First-principles data

We ran r2SCAN+rVV10 on the reaction Hf-O + H2 → Hf-H + H-O of one molecule with one Hf-O bond in a-Hf2Si2O5N2 (at one 2.21 Å bond picked for a low transition state, with the attacked Hf bonded to 6 O, and the leaving O to 3 Hf at angles of 99° and 137° to the bond, with the molecule beside it, before it reacts) (remark: a learned potential made the glass) and found that its distance between the attacked Hf and the leaving O is 2.21 Å, its r(Hf_attacked–H_mol) for the molecule's attacking atom is 3.55 Å, its H–H separation between the attacking and transferring atoms of the molecule is 0.76 Å and its interatomic distance between the departing O and the migrating H is 3.37 Å.